Calculated properties

We ran PET-OMAD-S (machine-learned potential) on ordered Cs$_{0.5}$Rb$_{0.5}$Te (Pmc2$_{1}$) and found that its bulk modulus is 14 GPa.
When InGa$_{3}$S$_{2}$Te$_{4}$ (P1) is calculated with GGA-PBEsol, the bulk modulus is 25 GPa.
We ran PET-OMat-S+D3(BJ) (machine-learned potential) on ScAs3Se6 (R3m) and found that its bulk modulus is 36 GPa.
When Sc$_{2}$SbSe (R-3m) is calculated with DFT-LDA, the bulk modulus is 86 GPa.
We ran r2SCAN meta-GGA on MgMn$_{2}$NAs (Cmcm) (remark: doubtful: a missing or small moment may come from starting with too little spin, or none) and found that its bulk modulus is 169 GPa.
When CsRbCa$_{2}$AsSb (P4mm) is calculated with GGA-PBEsol, the bulk modulus is 19 GPa.
We ran SevenNet-l3i5 (machine-learned potential) on Hf$_{2}$TaTi$_{3}$N$_{6}$ (R32) and found that its bulk modulus is 300 GPa.
When Y$_{2}$C electride is calculated with r2SCAN meta-GGA, the bulk modulus is 66 GPa.
We ran SevenNet-l3i5 (machine-learned potential) on Fe$_{2}$RuAl$_{3}$ (P4/mmm) and found that its bulk modulus is 186 GPa.
We ran PET-OMat-S (machine-learned potential) on K2Zn2AsSb (P-6m2) and found that its bulk modulus is 27 GPa.
We ran GGA-PBEsol on Rb$_{2}$CdFCl$_{3}$ (Immm) and found that its bulk modulus is 26 GPa.
We ran GGA-PBEsol on Zr$_{2}$V$_{3}$Al (R-3m) and found that its bulk modulus is 141 GPa.